First-principles data

1. Ba2Y2S5 (barium yttrium sulfide) (space group #11): r2SCAN meta-GGA density 4.10 g/cm³, energy above competing phases 27 meV/atom, cohesive energy 5.46 eV/atom
2. ScHf3N5 (scandium hafnium nitride) (space group #11): r2SCAN meta-GGA density 10.22 g/cm³, energy above competing phases 83 meV/atom, cohesive energy 7.09 eV/atom
3. Mn7C (manganese carbide) (space group #63): r2SCAN meta-GGA density 6.64 g/cm³, energy above competing phases 100 meV/atom, cohesive energy 3.72 eV/atom, states at Fermi level 0.46 per eV per atom
4. Lu2ZnO4 (lutetium zinc oxide) (space group #227): r2SCAN meta-GGA density 8.48 g/cm³, cohesive energy 6.16 eV/atom
5. LiClO4 (space group Pnma): r2SCAN meta-GGA density 2.50 g/cm³, energy above competing phases 63 meV/atom, cohesive energy 3.02 eV/atom; vs lab value: density = 2.43 g/cm³ (orthorhombic, 293 K)
6. MoGa2Si (space group I-4): r2SCAN meta-GGA density 6.32 g/cm³, energy above competing phases 126 meV/atom, cohesive energy 4.15 eV/atom, states at Fermi level 0.30 per eV per atom
7. CsHgSI (space group #11): r2SCAN+rVV10 density 5.73 g/cm³, energy above competing phases 102 meV/atom, cohesive energy 2.43 eV/atom
8. InGa3S6 (indium gallium sulfide) (space group #1): r2SCAN+rVV10 density 3.84 g/cm³, energy above competing phases 14 meV/atom, cohesive energy 3.82 eV/atom
9. HfV2O5 (hafnium vanadium oxide) (space group #166): r2SCAN+U density 6.54 g/cm³, energy above competing phases 242 meV/atom
10. Bi2CoTe5 (bismuth cobalt telluride) (space group #1): r2SCAN+rVV10 density 7.49 g/cm³, energy above competing phases 42 meV/atom, cohesive energy 3.02 eV/atom, states at Fermi level 0.18 per eV per atom
11. Mo2Se5 (molybdenum selenide) (space group #12): r2SCAN+rVV10 density 6.37 g/cm³, energy above competing phases 20 meV/atom, cohesive energy 4.27 eV/atom
12. SrNbO2 (strontium niobium oxide) (space group #139): r2SCAN meta-GGA density 5.81 g/cm³, energy above competing phases 67 meV/atom, cohesive energy 6.10 eV/atom, states at Fermi level 0.28 per eV per atom
13. LuMnB2 (space group Pnma): r2SCAN meta-GGA density 9.01 g/cm³, energy above competing phases 49 meV/atom, cohesive energy 5.53 eV/atom, states at Fermi level 0.17 per eV per atom
14. intermetallic Ti6Mn5Ir (space group #71): r2SCAN meta-GGA density 7.60 g/cm³, energy above competing phases -5 meV/atom, cohesive energy 4.60 eV/atom, states at Fermi level 0.65 per eV per atom
15. Bi3GaSe6 (bismuth gallium selenide) (space group #62): r2SCAN+rVV10 density 6.87 g/cm³, energy above competing phases 22 meV/atom, cohesive energy 3.17 eV/atom
16. ScGa5As (space group Pmmm): r2SCAN meta-GGA density 5.41 g/cm³, energy above competing phases 68 meV/atom, cohesive energy 3.40 eV/atom, states at Fermi level 0.25 per eV per atom
17. intermetallic Pt2Cd2In3 (space group #36): r2SCAN meta-GGA density 9.98 g/cm³, energy above competing phases 56 meV/atom, cohesive energy 3.38 eV/atom, states at Fermi level 0.41 per eV per atom
18. WO2 (tungsten oxide) (space group #53): r2SCAN+U density 9.70 g/cm³, energy above competing phases 165 meV/atom; vs lab value: WO2 (monoclinic, P21/c): density = 10.8 g/cm³ (298 K)
19. HgNbSe3 (mercury niobium selenide) (space group #1): r2SCAN+rVV10 density 6.70 g/cm³, energy above competing phases 51 meV/atom, cohesive energy 3.78 eV/atom, states at Fermi level 0.21 per eV per atom
20. intermetallic LiHfPtAl (space group #216): r2SCAN meta-GGA density 10.91 g/cm³, energy above competing phases -110 meV/atom, cohesive energy 5.27 eV/atom
21. GeSeS (space group #81): r2SCAN+rVV10 density 4.05 g/cm³, energy above competing phases 3 meV/atom, cohesive energy 3.63 eV/atom; vs lab value: GeSeS (α): density = 4 g/cm³
22. Zr2WN4 (space group Fd-3m): r2SCAN meta-GGA density 7.85 g/cm³, cohesive energy 6.73 eV/atom, states at Fermi level 0.26 per eV per atom
23. Sr3ZnCoO6 (strontium zinc cobalt oxide) (space group #167): r2SCAN+U density 5.66 g/cm³, energy above competing phases -20 meV/atom
24. Zn2BeO3 (zinc beryllium oxide) (space group #186): r2SCAN meta-GGA density 5.24 g/cm³, energy above competing phases 49 meV/atom, cohesive energy 4.58 eV/atom